First-principles data

## MoTiC(100) surface in I-4m2, #119, 6.3-Å-thick slab
MACE-MPA-0 (machine-learned potential) results
surface formation energy: 2.20 J m-2

## GeSi5 in C2/m
PBE results
cell length a: 16.99 Å
cell length b: 3.898 Å
c-axis lattice parameter: 7.798 Å
ρ: 2.816 g/cm³
average nearest-neighbour interatomic distance: 2.378 Å
angle β between the conventional lattice vectors a and c: 103.3 °